Task: estimate the HSE06 ΔSCF on r²SCAN geometries result for a Ga atom (neighbours O at 1.83, 1.85 and 1.87 Å; H at 1.61 Å; nearest metal Zn at 3.02 Å; 1.61 Å from the defect) at an O vacancy holding one H (charge +1; as H on metal; the missing O was bonded to 2 Ga and 2 Zn; nearest metals Ga at 1.8 Å, Ga at 1.9 Å, Zn at 2.5 Å, Zn at 2.7 Å and Zn at 3.3 Å) in amorphous In-Ga-Zn oxide (In:Ga:Zn = 1:1:4) (remark: not checked against measurements; a learned potential made the glass; includes a lasting rearrangement of the glass; without the cell's charged background, about 0.2 eV higher per unit of positive charge).
Answer: Ga 2p binding energy relative to the average for gallium in the defect-free film 0.30 eV

Task: estimate the r²SCAN ΔSCF result for a Ga atom (neighbours O at 1.87, 1.92, 1.96 and 2.02 Å; H at 1.73 Å; nearest metal In at 3.03 Å; 1.73 Å from the defect) at interstitial H (charge -1; as H on metal; nearest metals Ga at 1.7 Å, In at 1.9 Å, In at 2.3 Å, Zn at 3.2 Å and Ga at 3.5 Å) in amorphous In-Ga-Zn-O (In:Ga:Zn = 3:1:2) (remark: not checked against measurements; a learned potential made the glass; usually not the lowest form at this charge; without the cell's charged background, about 0.2 eV higher per unit of positive charge).
Answer: Ga 2p binding energy relative to the average for gallium in the defect-free film 0.11 eV

Task: estimate the HSE06 ΔSCF on r²SCAN geometries result for the nearest metal to an H on metal at interstitial H (charge -1) in amorphous In-Ga-Zn oxide (In:Ga:Zn = 1:1:2) (remark: not checked against measurements; a learned potential made the glass; without the cell's charged background, about 0.2 eV higher per unit of positive charge; some sites include a lasting rearrangement of the glass; most sites probably have a lower form).
Answer: mean Ga 2p core-level binding-energy shift over 9 Ga sites (relative to the Ga mean in the defect-free film) -0.13 eV, lowest Ga 2p binding energy shift among 9 Ga sites with respect to the Ga average in the defect-free film -0.37 eV, highest Ga 2p core-level shift among 9 Ga sites, relative to the mean Ga 2p binding energy of the defect-free film 0.20 eV, average Ga 2p BE shift for the 4 sites with 3 O and 1 H nearest neighbors (vs. the Ga mean in the defect-free film) -0.15 eV, average Ga 2p BE shift for the 4 sites with 4 O and 1 H nearest neighbors (vs. the Ga mean in the defect-free film) -0.12 eV and mean Zn 2p core-level binding-energy shift over 22 Zn sites (relative to the Zn mean in the defect-free film) -0.06 eV

Q: What does HSE06 ΔSCF on r²SCAN geometries give for a Ga atom (with a share of the trapped electrons; neighbours O at 1.84, 1.88 and 1.91 Å; nearest metal In at 2.86 Å; 1.61 Å from the defect) at an O vacancy with one H 2.7 Å away (charge -1; as H on metal; the missing O was bonded to 3 In; the metals nearest to the vacant site are Ga at 1.6 Å, In at 2.1 Å, In at 2.1 Å, In at 2.2 Å and In at 3.9 Å) in amorphous In-Ga-Zn oxide (In:Ga:Zn = 10:1:1) (remark: not checked against measurements; a learned potential made the glass; it may ionize in a larger cell; metals trap two of the electrons, and in HSE06 such forms are almost never as stable as charge +1; without the cell's charged background, about 0.2 eV higher per unit of positive charge)?
A: The Ga 2p binding energy relative to the average for gallium in the defect-free film is -0.39 eV.